DFT results

PdPtS2 (Pmmm)
functional: r2SCAN meta-GGA
shear modulus G: 28 GPa
Young's modulus: 79 GPa

S2TaTl3 (P-6m2)
functional: r2SCAN+rVV10, from the optical spectrum
conduction-electron plasma energy: 5.22 eV

Al2GaNi2 (P-3m1)
functional: DFT (PBEsol)
300 K nanowire resistivity for a square cross section 8 nm on a side: 16.5 μΩ cm

MoO8V2 (Cmm2)
functional: r2SCAN meta-GGA
high-frequency dielectric constant ε∞ (r2SCAN): 5.85

Y14N9S5 (R-3m)
functional: r2SCAN meta-GGA
optical transmission window width above the lowest-energy plasmon: 0.00 eV
width of the spectral range with hyperbolic behavior: 0.18 eV
C*ab: 17
CIELAB L*: 40
red–green coordinate a*: 16
CIE b*: -7

CoCrWO6 (P312)
functional: r2SCAN meta-GGA
shear modulus G: 155 GPa
Young's modulus: 391 GPa

Ag3Mg (P4/mmm)
functional: r2SCAN meta-GGA
formation energy from the elements: -0.13 eV/atom

ThRu3B (Pm-3m)
functional: r2SCAN meta-GGA
compression modulus: 217 GPa

CoO4Ta (P-421m)
functional: HSE06 hybrid DFT
calculated electronic band gap: 3.55 eV

BiInTe2 (R3m)
functional: r2SCAN meta-GGA
compression modulus: 20 GPa

BaCu2O4 (I41/a)
functional: r2SCAN+U
D_calc: 5.85 g/cm³
formation energy with respect to competing phases: 47 meV atom⁻¹

epsilon-Lu2S3
functional: r2SCAN meta-GGA
D_calc: 6.21 g/cm³
formation energy with respect to competing phases: 14 meV atom⁻¹
cohesive energy: 5.79 eV/atom
experimental value: density 6.26 g/cm³ (corundum)